Simulation summary

| crystal | space group | theory | CIELAB lightness | a* | b* value | C* |
|---|---|---|---|---|---|---|
| orthorhombic cesium vanadium selenide (CsVSe3) | C222_1 | r2SCAN+rVV10 | 64 | 3 | 11 | 12 |
| tetragonal Sc4MgRh5 intermetallic | P4/mmm | DFT-r2SCAN | 76 | 3 | 18 | 18 |
| La5Ir3Ga2 | I213 | DFT-r2SCAN | 74 | 1 | -3 | 3 |
| orthorhombic CuZn2Al intermetallic | Pmmn | DFT-r2SCAN | 88 | 0.00 | -4 | 4 |
| LaTaIr2Al | I-4m2 | DFT-r2SCAN | 73 | 4 | -3 | 5 |
| BaAu3Si2 | C2/m | DFT-r2SCAN | 76 | 3 | 8 | 9 |
| hexagonal Zr4SiC2P | P-6m2 | DFT-r2SCAN | 76 | 4 | 6 | 7 |
| tetragonal YCu4 intermetallic | I4/mmm | DFT-r2SCAN | 79 | 9 | 12 | 15 |